First-principles data

DFT-r2SCAN gives Sr4V3O10 in I4/mmm a theoretical energy band gap of 0.00 eV.

DFT-HSE06 predicts that NaC10NF14 in P-1, No. 2 has a theoretical energy band gap of 4.20 eV.

G0W0 with spin-orbit coupling gives monoclinic indium tantalate a theoretical energy band gap of 5.72 eV.

DFT-HSE06 predicts that Ga4SbP3 in P-43m, No. 215 has a theoretical energy band gap of 1.09 eV.

DFT-HSE06 gives Cs3LuI6 in C2, No. 5 a theoretical energy band gap of 4.80 eV.

DFT-HSE06 gives tricalcium uranate (Ca3UO6) in R-3, No. 148 a theoretical energy band gap of 4.24 eV.

DFT-HSE06 gives α-manganese molybdate a theoretical energy band gap of 3.34 eV.

r2SCAN+rVV10 gives BaSr11Al4O16F4 in P422 a theoretical energy band gap of 5.15 eV.